First-principles data

With SevenNet-0 (machine-learned potential), we obtain for Ta2NbN3 in Amm2, #38 a formation energy of -1.02 eV per atom.
With GGA-PBEsol, we obtain for NbCu in P4/mmm an elastic stiffness c13 of 144.4 GPa, an elastic stiffness c33 of 249.4 GPa, an elastic stiffness c44 of 110.4 GPa, a Poisson's ratio ν_H in the Hill approximation of 0.355, a polycrystalline longitudinal sound velocity of 5.409 km/s and a S-wave velocity of the polycrystalline material of 2.562 km/s.
With GFN1-xTB (tight binding), we obtain for Ge3Si in R3m an average volume per atom of 23.7 Å3/atom.
Calculations on selenium disulfide in C2, #5 (at 1 GPa) with revPBE+D3(BJ) yield a theoretical lowest direct bandgap of 1.412 eV.
Calculations on GaAl5P3As3 in P3m1, #156 with LAK yield a theoretical E_g of 1.89 eV.
Calculations on KLaNBr in R3m, #160 with HSE yield a theoretical E_g of 3.17 eV.
With GGA-PBEsol, we obtain for ordered Hf0.75Zr0.25O2 in P-42m, #111 (-3% uniaxial strain along [001]) (remark: without LO-TO splitting) a maximum zone-center phonon frequency (no LO-TO splitting) of 708 cm-1.
Calculations on GeSi3C in Cm, #8 (+3% biaxial strain in the (001) plane) with GFN1-xTB (tight binding) yield an average DOS within approximately ±0.2 eV of the Fermi level of 0.047 states/eV per atom.